First-principles data

KSbSSe (space group Cm) | r2SCAN (remark: doubtful: it includes the strain energy of another functional's geometry) | E<sub>form</sub>: -0.78 eV per atom
ZrTi<sub>2</sub>N<sub>4</sub> (zirconium titanium nitride) (space group #63) | SOGGA (remark: doubtful: it includes the strain energy of another functional's geometry) | E<sub>form</sub>: -1.66 eV per atom
Ti-Nb-Mo compound TiNb<sub>2</sub>Mo<sub>5</sub> (space group #139) | PBEsol | E<sub>form</sub>: -0.11 eV per atom
CdInPSe (space group #160) | r²SCAN+D4 | E<sub>form</sub>: -0.54 eV per atom
MgO (space group P63mc) | revTPSS (remark: doubtful: it includes the strain energy of another functional's geometry) | E<sub>form</sub>: -2.64 eV per atom; vs measured: MgO (periclase, Fm-3m): formation enthalpy = -143.84 kcal/mol
TaWMoSe<sub>6</sub> (tantalum tungsten molybdenum selenide) (space group #8), two-dimensional crystal, 1-layer-thick film | rVV10 | E<sub>form</sub>: -0.49 eV per atom
Sr<sub>4</sub>FePtO<sub>8</sub> (strontium iron platinum oxide) (space group #65) | PBEsol | E<sub>form</sub>: -2.17 eV per atom
Ag2Zn2TeO6 (space group C2/m) | LDA (remark: doubtful: it includes the strain energy of another functional's geometry) | E<sub>form</sub>: -1.16 eV per atom
Sr-Ag-Ga compound SrAgGa<sub>6</sub> (space group #123) | rMS-RPBEl | E<sub>form</sub>: -0.29 eV per atom
Cd<sub>6</sub>S<sub>5</sub>Se (space group #21) | SG4 | E<sub>form</sub>: -0.55 eV per atom
Ti4C3Bi (space group R-3m) | MACE-MPA-0 (machine-learned potential) | E<sub>form</sub>: -0.74 eV per atom
Sn2SiGe3 (space group I-4m2) | PBEsol | E<sub>form</sub>: 0.06 eV per atom